[r²SCAN+D3(BJ)] tetragonal NaSr₂LaTi₄O₁₂ [No. 111], under biaxial strain of -1.6% in the (001) plane: V/N = 11.4 Å³ per atom
[DFT (PBEsol)] rhombohedral Pt-Pd compound PtPd₃ [No. 166]: electronic DOS in a window of about ±0.2 eV centered on the Fermi energy = 1.967 states/eV per atom, ⟨vF⟩ = 3.043 10⁵ m/s
[PET-OMat-S (machine-learned potential)] monoclinic In₃PAsSb [No. 8]: formation energy from the elements = -0.16 eV per atom
[DFT (LDA)] tetragonal CaBe₂Ge₂ (calcium beryllium germanide) [No. 129]: calculated E_gap = 0.00 eV
[PBE+U] orthorhombic PdMnO₃ (palladium manganese oxide) [No. 51]: V/N = 11.6 Å³ per atom
[HSE06@PBE] triclinic ordered In₁.₂₅Ga₀.₇₅O₃ [No. 1], under biaxial strain of +2% in the (001) plane: calculated E_gap = 2.40 eV
[DFT (r2SCAN)] rhombohedral perovskite KNbO₃, [11-20] axis strained uniaxially by +1%: me* = 0.63 mₑ
[DFT (r2SCAN)] Na3Mn2TaO6 [Fddd]: maximum local spin moment = 4.510 μB
[hybrid DFT (HSE06)] tetragonal Li₂FeTe₂ (lithium iron telluride) [No. 115], spin-unpolarized: calculated E_gap = 0.00 eV
[DFT (PBEsol)] orthorhombic ordered GaP₀.₅As₀.₅ [No. 31], under biaxial strain of +2% in the (001) plane: lowest Γ-point phonon frequency excluding acoustic modes (imaginary reported as negative) = 74.69 cm-1
[PBE+D3(BJ)] Mo4SSe7 [P3m1], -3.6% biaxial strain in the (0001) plane: a-axis lattice constant = 3.144 Å, lattice parameter c = 25.67 Å, mass density = 7.320 g/cm³, average nearest-neighbor distance = 2.486 Å, shortest Se nearest-neighbour distance = 2.505 Å, first-shell Se bond distance (max.) = 2.513 Å
[DFT (PBE)] hexagonal Ti-Zn compound TiZn₂ [No. 194], with the lattice vectors of TiMn₂: average nearest-neighbor distance = 2.475 Å, mean distance between the zinc site and the 6 closest atoms = 2.384 Å
[GFN1-xTB (tight binding)] rhombohedral ordered In₀.₄Ga₀.₆N [No. 160]: bulk modulus = 90 GPa
[DFT (PBEsol)] forsterite (Mg₂SiO₄) [No. 62], 6 GPa: lowest Γ-point phonon frequency excluding acoustic modes (imaginary reported as negative) = 106.7 cm-1, average ε∞ = 2.873, direction-averaged n(0) = 1.695; vs measured: Mg2SiO4 (forsterite, Pnma) at ambient pressure: refractive index = 1.63 (at 589 nm, anisotropic crystal)
[PBEsol+SOC] HfTaSe₄ (hafnium tantalum selenide), two-dimensional crystal, in-plane εxx = εyy = -3%: E_vac − EF = 4.85 eV
[DFT (PBEsol)] cubic ordered Cs₀.₇₅Rb₀.₂₅ [No. 225], under biaxial strain of -1% in the (111) plane: V/N = 100.0 Å³ per atom